DFT results

At the r2SCAN meta-GGA level, Ca2RhPtP2 (Pmc21) shows a DOS at the Fermi level of 0.67 per eV per atom.
According to r2SCAN meta-GGA, orthorhombic NiCu5 (Cmmm) has a volume per atom of 11.2 A^3/atom.